| compound | case | method | remark | result |
|---|---|---|---|---|
| otherwise clean Si(001)-2×1, with its top layer of Ge | reaction GeH2* → Ge* + H2(g) (elimination from an adsorbed fragment; the group's H leaves with one of its own H atoms) bridging the two atoms of one dimer (Ge and Ge), 2.36 nm² cell | transition-state theory on HSE06-D3(BJ)//r2SCAN+rVV10 | not checked against measurements; the surface rearranged as it relaxed | log10 of the rate constant of crossing the barrier in s⁻¹ (400 °C) 5.3; log10 of the rate constant of crossing the barrier in s⁻¹ (600 °C) 7.1; log10 of the rate constant of crossing the barrier in s⁻¹ (800 °C) 8.2; log10 of the rate constant of crossing the barrier in s⁻¹ (1000 °C) 9.0 |
| α-cristobalite SiO$_{2}$(101) with 4.9 Q3 silanols (single Si-OH) per nm² | reaction O-AlMe(OiPr)* + NH3 → O-Al(NH2)(OiPr)* + CH4 (co-reactant's ligand exchange; following O-H* + AlMe2(OiPr) → O-AlMe(OiPr)* + CH4; the grafted Al is bonded to one O and one OH of the surface), cell cross-section 1.63 nm² parallel to the surface | transition-state theory on r2SCAN+rVV10 | this method missed its lab check on barriers | log10 of the rate constant of crossing the barrier in s⁻¹ (from the adsorbed state, 300 °C) 0.2; log10 of the rate constant of crossing the barrier in s⁻¹ (from the adsorbed state, 400 °C) 2.1 |